Computed values

Pb5S2Se2Te (space group R3m), +1% uniaxial strain along [0001] by r²SCAN+rVV10 -> computed bandgap 0.57 eV
Ru7Ir (space group P-6m2) by r²SCAN+SOC -> computed bandgap 0.00 eV